Computed values

zinc-blende SiC (3C, F-43m) with 6.25% Sn substitution on the C sublattice (3.0×10²¹ dopants/cm³), neutral dopants arranged periodically, fixed undoped r2SCAN cell, without spin-orbit interaction by r2SCAN (remark: not checked against measurements; the doped cell is a semimetal; the valence band edge is ill-defined) => calculated mean energy of the Sn p level in the gap (above the valence band edge) 0.66 eV, calculated bottom of the Sn p level in the gap (above the valence band edge) 0.20 eV, calculated top of the Sn p level in the gap (above the valence band edge) 1.11 eV, fractional occupation of the Sn p impurity level within the gap 100 %, share on Sn of the Sn p level in the gap 34 %